First-principles data

Mg$_{2}$Hg (Pnma), gap: HSE06, wavelength: 365, period: 100, width: 30, height: 150 | Meep, on PBEsol | WGP extinction ratio at 365 nm: 23.1 dB | WGP transmittance at 365 nm: 80 %
BaCu$_{3}$As$_{2}$ (C2/m) | Meep, on r2SCAN | WGP extinction ratio at 365 nm: 24.0 dB | WGP transmittance at 365 nm: 66 %
rhombohedral BFO (R3c) | Meep, on r2SCAN with the gap of HSE06 | WGP extinction ratio at 365 nm: 1.4 dB | WGP transmittance at 365 nm: 95 %
Ca$_{2}$RuIrO$_{6}$ (C2/m) | Meep, on r2SCAN with the gap of HSE06 | WGP extinction ratio at 365 nm: 5.7 dB | WGP transmittance at 365 nm: 79 %
La$_{3}$Cu$_{4}$As$_{4}$O$_{2}$ (I4/mmm) | Meep, on r2SCAN | WGP extinction ratio at 365 nm: 22.4 dB | WGP transmittance at 365 nm: 65 %
Na2Ni3O5 (P-1) | Meep, on r2SCAN+U with the gap of HSE06 | WGP extinction ratio at 365 nm: 9.2 dB | WGP transmittance at 365 nm: 80 %
Sc$_{4}$AsS$_{2}$ (Cmcm) | Meep, on r2SCAN | WGP extinction ratio at 365 nm: 16.2 dB | WGP transmittance at 365 nm: 67 %
SrLaZnRuO$_{6}$ (F$\bar{4}$3m) | Meep, on r2SCAN with the gap of HSE06 | WGP extinction ratio at 365 nm: 9.0 dB | WGP transmittance at 365 nm: 78 %
HgCd$_{3}$Te$_{4}$ (I$\bar{4}$2m) | Meep, on r2SCAN+rVV10 with the gap of HSE06 | WGP extinction ratio at 365 nm: 17.0 dB | WGP transmittance at 365 nm: 71 %
TlNi3O6 (C2/m) | Meep, on r2SCAN with the gap of HSE06 | WGP extinction ratio at 365 nm: 17.8 dB | WGP transmittance at 365 nm: 72 %
BaLaCuO$_{2}$(BO$_{3}$) (P4bm) | Meep, on r2SCAN with the gap of HSE06 | WGP extinction ratio at 365 nm: 5.2 dB | WGP transmittance at 365 nm: 87 %
InAlO$_{2}$ (R$\bar{3}$m) | Meep, on r2SCAN+rVV10 | WGP extinction ratio at 365 nm: 18.5 dB | WGP transmittance at 365 nm: 64 %
Sr$_{7}$Au$_{3}$ (P6$_{3}$mc) | Meep, on r2SCAN | WGP extinction ratio at 365 nm: 3.2 dB | WGP transmittance at 365 nm: 39 %
Sc2SbTe (P63/mmc) | Meep, on r2SCAN | WGP extinction ratio at 365 nm: 24.7 dB | WGP transmittance at 365 nm: 66 %
Sr$_{3}$Ag$_{4}$Ga$_{4}$ (Immm) | Meep, on r2SCAN | WGP extinction ratio at 365 nm: 19.7 dB | WGP transmittance at 365 nm: 64 %
HfAl4C4 (P-3m1) | Meep, on r2SCAN | WGP extinction ratio at 365 nm: 6.7 dB | WGP transmittance at 365 nm: 84 %
1T-chromium diselenide | Meep, on r2SCAN+rVV10 | WGP extinction ratio at 365 nm: 22.4 dB | WGP transmittance at 365 nm: 66 %
Ho$_{3}$As$_{2}$S (Immm) | Meep, on r2SCAN | WGP extinction ratio at 365 nm: 20.4 dB | WGP transmittance at 365 nm: 69 %
Ti$_{8}$N$_{7}$ (Fm$\bar{3}$m) | Meep, on r2SCAN | WGP extinction ratio at 365 nm: 11.5 dB | WGP transmittance at 365 nm: 60 %
In$_{2}$V$_{2}$O$_{7}$ (Fd$\bar{3}$m) | Meep, on r2SCAN+U with the gap of HSE06 | WGP extinction ratio at 365 nm: 2.5 dB | WGP transmittance at 365 nm: 92 %
Y$_{6}$O (Pnma) | Meep, on r2SCAN | WGP extinction ratio at 365 nm: 16.1 dB | WGP transmittance at 365 nm: 60 %
CuZn2AlS4 (I-42m) | Meep, on r2SCAN+rVV10 with the gap of HSE06 | WGP extinction ratio at 365 nm: 1.2 dB | WGP transmittance at 365 nm: 95 %
MgAs2 (I4122) | Meep, on r2SCAN+rVV10 with the gap of HSE06 | WGP extinction ratio at 365 nm: 45.5 dB | WGP transmittance at 365 nm: 57 %
MoSi2-type FeAl2 (I4/mmm) | Meep, on r2SCAN | WGP extinction ratio at 365 nm: 39.1 dB | WGP transmittance at 365 nm: 63 %